Simulation summary

1. 4H-silicon carbide, B–S complex (BC–SC), 4H polytype, charge 0, spin 1/2, on the hexagonal site of C and the quasi-cubic site of C, about C1 symmetry, nucleus: Si with 4 C at 1.88 to 1.89 Å, 2.72 Å from the atom with the most spin: PBEsol on HSE06 geometries (remark: probably depends on the cell's size) net spin on the atom (in its Voronoi cell) 0.047 electrons